First-principles data

HSE run on GeMo2O8 in Pnnm finished: calculated band gap = 5.2 eV